First-principles data

Formula & Space group & System & Theory & Remark & Result \\
\hline
WPd$_{5}$Cu$_{4}$ intermetallic & P4/mmm, no. 123 & neutral W antisite on the Cu site (W$_{Cu}$) (site 1 of 2), relative to the pure elements, supercell of 40 atoms & BEEF-vdW & doubtful: it includes the strain energy of another functional's geometry & defect formation energy 1.23 eV \\
Ta2Nb & P-3m1 & (10-10) surface, 16.1 Å film & HSE & - & computed band gap 0.00 eV \\
Ti$_{2}$Ag intermetallic & I4/mmm, no. 139 & Ru incorporated on the Ag sublattice (Ru$_{Ag}$), site fraction 1/9 & HISS & - & density of states within about 0.4 eV of the Fermi level 0.359 states/eV per atom \\
L21 HfCo$_{2}$Al & - & neutral Co vacancy (V$_{Co}$), relative to the pure elements, supercell of 32 atoms & GGA-PBEsol & - & defect formation energy 0.88 eV \\
calcium carbonate (CaCO$_{3}$) & P-1, no. 2 & (001)-oriented surface, 12.5 Å thick & HSE & - & ionization potential 7.14 eV \\
Cr$_{2}$Hf$_{2}$C$_{3}$ (chromium hafnium carbide) & P-1, no. 2 & Co incorporated on the Cr sublattice (Co$_{Cr}$), site fraction 1/10 & HSE & - & density of states within about 0.4 eV of the Fermi level 0.373 states/eV per atom \\
Ba$_{2}$SrMg intermetallic & P4/mmm, no. 123 & Ca incorporated on the Mg sublattice (Ca$_{Mg}$), site fraction 1/8 & SevenNet-l3i5 (machine-learned potential) & - & substitution energy 0.22 eV \\
SrCa$_{2}$Au intermetallic & P4mm, no. 99 & - & vdW-DF3-opt2 & doubtful: it includes the strain energy of another functional's geometry & energy of formation -0.41 eV per atom \\